Calculated properties

crystal, symmetry, case, method, remark, energy of substitution [eV]
francium silver bismuth iodide Fr2AgBiI6, Fm-3m, "substitutional Ge on the Bi site (Ge_Bi), 1 in every 4 substituted", PET-MAD-S 1.6 (machine-learned potential), -, 0.43
Au-Cu-In-Sn compound Au4CuInSn6, R3, "substitutional Pt on the Au site (Pt_Au) (site 1 of 4), 1 in every 8 substituted", r2SCAN+SOC, doubtful: it includes the strain energy of another functional's geometry, -0.92
perovskite YGaO3, Pnma, "Cd substituting for Y, 1 in 8", WC, doubtful: it includes the strain energy of another functional's geometry, 8.14
strontium nitride SrN6, Fddd, "substitutional S on the N site (S_N) (3-fold site), 1 in every 36 substituted", WC, doubtful: it includes the strain energy of another functional's geometry, 1.29
calcium palladium phosphide CaPd4P2, P42/mnm, "substitutional Sc on the Ca site (Sc_Ca), 1 in every 4 substituted", PET-OMAD-S (machine-learned potential), -, 0.05
ordered Mg0.5Cd0.5Se, P3m1, "substitutional P on the Se site (P_Se) (site 5 of 6), 1 in every 24 substituted", DFT (PBEsol), -, 2.99
ordered Ga0.875Al0.125Sb, Amm2, "substitutional Si on the Ga site (Si_Ga) (site 3 of 4), 1 in every 14 substituted", DFT (r2SCAN), doubtful, 1.33
Nb-Au compound Nb3Au2, I4/mmm, "substitutional Ru on the Nb site (Ru_Nb) (next to 2 Au and 12 Nb), 1 in every 15 substituted", r2SCAN+SOC, -, 0.18
BaSr2AlO4F, I4/mcm, "substitutional Cd on the Sr site (Cd_Sr), 1 in every 8 substituted", MACE-MPA-0 (machine-learned potential), -, 4.26
potassium indium hydride KInH, R-3m, "substitutional Na on the K site (Na_K), 1 in every 8 substituted", DFT-LDA, doubtful: it includes the strain energy of another functional's geometry, 0.48
tin titanium oxide Sn2TiO4, P42/mbc, "substitutional Lu on the Ti site (Lu_Ti), 1 in every 4 substituted", hybrid DFT (HSE06), -, 0.73
tetragonal PbTiO3, -, "substitutional Ag on the Ti site (Ag_Ti), 1 in every 8 substituted", SCAN+rVV10, doubtful: it includes the strain energy of another functional's geometry, 11.67
stannite Cu2CdSnS4, I-42m, "substitutional Co on the Cu site (Co_Cu), 1 in every 8 substituted", DFT (PBEsol), -, 0.85
Ti-Ta-Al compound Ti3TaAl4, P4/mmm, "substitutional Ga on the Al site (Ga_Al) (next to 4 Al and 8 Ti), 1 in every 16 substituted", DFT (PBEsol), -, -0.23
ordered HfS1.5Te0.5, -, "substitutional As on the Te site (As_Te) in a sheet, 1 in every 6 substituted", hybrid DFT (HSE06), doubtful: it includes the strain energy of another functional's geometry, 1.31
barium lanthanum zinc oxide BaLa2ZnO5, I4/mcm, "substitutional Sr on the Ba site (Sr_Ba), 1 in every 4 substituted", hybrid DFT (HSE06), -, 0.26
barium iridium oxide Ba2Ir3O8, C2/m, "substitutional N on the O site (N_O) (site 2 of 3), 1 in every 16 substituted", vdW-DF, doubtful: it includes the strain energy of another functional's geometry, 2.35
Cs7Fe4F15, P21/c, "Ga substituting for Fe (site 1 of 2), 1 in 8", DFT (PBEsol), -, -0.70
CoNb3S6, P6322, "Zr substituting for Nb (site 1 of 2), 1 in 12", DFT (r2SCAN), "doubtful: a missing or small moment may come from starting with too little spin, or none", -0.81
TaNbMoCr, F-43m, "W substituting for Mo, 1 in 8", SevenNet-l3i5 (machine-learned potential), -, 0.20
WMo2S3Se3, P3m1, "substitutional vanadium on the Mo site (next to 3 S and 3 Se), 1 in every 8 substituted", rVV10, -, -0.07
Ga6AsSb5, C2, "substitutional Zn on the Ga site (Zn_Ga) (next to 4 Sb), 1 in every 24 substituted", hybrid DFT (HSE06), doubtful, 0.49
copper aluminum telluride CuAlTe2, I-42d, "substitutional Rh on the Al site (Rh_Al), 1 in every 8 substituted", GAM, doubtful, 0.40
Nb-W compound Nb5W4, I4/mmm, "substitutional Hf on the Nb site (Hf_Nb) (8-fold site), 1 in every 15 substituted", MS0, doubtful: it includes the strain energy of another functional's geometry, 0.35
B6PAs3Sb2, P3m1, "substitutional Bi on the As site (Bi_As) (site 1 of 3), 1 in every 12 substituted", DFT (r2SCAN), -, 2.26
Y6P3TeSe2, P-1, "substitutional As on the P site (As_P) (site 2 of 2), 1 in every 9 substituted", MS0, doubtful: it includes the strain energy of another functional's geometry, 0.29
Cd3SSeTe, P63mc, "O substituting for S, 1 in 6", DFT (PBEsol), -, -0.10
scandium zinc silicide Sc3Zn4Si2, P31m, "substitutional In on the Si site (In_Si), 1 in every 6 substituted", r2SCAN+SOC, -, 0.95
M'-LuTaO4, P2/c, "substitutional Hf on the Lu site (Hf_Lu), 1 in every 4 substituted", GAM, doubtful: it includes the strain energy of another functional's geometry, 2.48
Nb-Rh compound Nb15Rh, Pm-3m, "substitutional Ta on the Nb site (Ta_Nb) (site 4 of 4), 1 in every 30 substituted", BEEF-vdW, doubtful: it includes the strain energy of another functional's geometry, -0.01
Ca-Pt-Cu-Ga compound Ca2Pt3CuGa4, P-4m2, "substitutional Ag on the Cu site (Ag_Cu), 1 in every 4 substituted", DFT (r2SCAN), -, 0.06
A15 Mo3Al, Pm-3n, "substitutional Pd on the Al site (Pd_Al), 1 in every 8 substituted", DFT (r2SCAN), -, 1.61